r2SCAN+rVV10 predicts that RbNaTaBr$_{6}$ (P-31c) has a shortest Ta–Br bond length of 2.57 angstrom, a shortest Na–Br bond length of 2.92 angstrom and a shortest Rb–Br bond length of 3.35 angstrom. r2SCAN gives Sc$_{2}$Zn$_{16}$Ga (R3m) a K$_{0}$ of 97 GPa. r2SCAN gives Pd$_{6}$ZnAl$_{5}$ (Immm) an electric field gradient (EFG) V$_{zz}$ at zinc nuclei of 0.22 ×10²¹ V/m², an asymmetry parameter of the electric field gradient at Zn of 0.82, a Zn quadrupolar coupling magnitude of 0.663 MHz and a highest nuclear quadrupole resonance frequency of zinc of 0.181 MHz. r2SCAN+rVV10 predicts that P2Se (P21/m) has an electron occupation of the 3p subshell per phosphorus atom of 3.2, an electron occupation of the 4p subshell per selenium atom of 4.2 and a centroid of the occupied Se 4p PDOS (E$_{VBM}$ = 0) of -3.82 eV. r2SCAN+rVV10 gives Cd$_{3}$AsI$_{2}$Br (Pm) a convex hull distance ΔE$_{hull}$ of 33 meV per atom, a cohesive energy E$_{c}$ of 2.19 eV atom⁻¹, a ρ of 4.95 g/cm3 and a formation energy per atom including spin-orbit coupling of -0.548 eV atom⁻¹. r2SCAN gives CaScZn$_{10}$ (Pmmm) a Ca-3d N(E$_{F}$) per eV per Ca atom of 0.52, a Sc-3d N(E$_{F}$) per eV per Sc atom of 1.14 and a Zn-3d N(E$_{F}$) per eV per Zn atom of 0.008. r2SCAN gives Ca$_{2}$Co$_{2}$GaC (Immm) a net spin moment of 0.00 μB/atom. HSE06 gives SrCaZr8(PO4)12 (P-1) a calculated electronic band gap of 6.30 eV. r2SCAN gives Y$_{2}$IrAg (P4/mmm) a real part ε$_{1}$ of the complex permittivity for 633 nm light of -3.0 and an ε″(633 nm) of 8.1. r2SCAN gives NaP2 (C2/m) an electron occupation of the 3p subshell per phosphorus atom of 3.6 and a centroid of the occupied P 3p PDOS (E$_{VBM}$ = 0) of -3.88 eV. r2SCAN gives SrCa$_{3}$Pd (Amm2) a shortest Ca–Pd bond length of 2.90 angstrom and a shortest Sr–Pd bond length of 3.19 angstrom. r2SCAN+rVV10 gives Rb$_{3}$Pm$_{2}$TmTe$_{6}$ (C2/m) an electron DOS effective mass of 1.3 m0, an effective density of states in the conduction band at 300 K of 3.9e+19 cm^-3, a gap to the next-higher conduction band of 0.19 eV, an effective mass of holes of 0.54 m0, a m$_{dh}$* of 1.0 m0 and an effective DOS N$_{v}$ (T = 300 K) of 2.6e+19 cm^-3. r2SCAN predicts that Ba2Pd2In (Fdd2) has an imaginary part of the interband dielectric function at 0.5 eV of 36, an imaginary part of the interband dielectric function at 0.75 eV of 42, an imaginary part of the interband dielectric function at 1 eV of 31, an imaginary part of the interband dielectric function at 1.25 eV of 28, an imaginary part of the interband dielectric function at 1.5 eV of 23 and an imaginary part of the interband dielectric function at 2 eV of 11. r2SCAN gives AgPt$_{2}$Se$_{3}$ (P-3m1) an electron DOS effective mass of 0.73 m0, an effective density of states in the conduction band at 300 K of 1.6e+19 cm^-3, a gap to the next-higher conduction band of 1.19 eV, an effective mass of holes of 1.0 m0, a m$_{dh}$* of 3.7 m0 and an effective DOS N$_{v}$ (T = 300 K) of 1.8e+20 cm^-3. r2SCAN predicts that Mg$_{2}$Rh$_{5}$BeB$_{2}$ (P4/mbm) has a spectral width of the hyperbolic regime of 0.00 eV and a mean interband ε″ (800–2500 nm) of 28. r2SCAN+rVV10 gives AlC$_{3}$NH$_{8}$Cl$_{2}$ (P-1) a linear pressure coefficient of E$_{g}$ of 88.4 meV/GPa, a calculated bandgap volume deformation potential α$_{V}$ of -0.98 eV, a calculated logarithmic volume derivative of the minimum direct bandgap of -0.57 eV and a bulk modulus −V(∂P/∂V) of 11.1 GPa.